{"formula": "Pd2Si", "sg": "P-62m", "case": "(10-10) surface, 11.1 Å film", "xc": "PBEsol", "DOS near EF (about ±0.2 eV) [states/eV per atom]": 0.247}
{"formula": "MgCdZnTe3(11-20) surface", "sg": "P3m1", "case": "9.1 Å film", "xc": "HSE06@PBE", "electron affinity (EA) [eV]": 3.45}
{"formula": "W6Mo", "sg": "R-3", "xc": "EAM (force field)", "K0 [GPa]": 303}
{"formula": "CaC2", "sg": "I4/mmm", "case": "(001) surface, 15.8 Å film", "xc": "PET-OMat-S (machine-learned potential)", "γ_surf [J/m^2]": 0.65}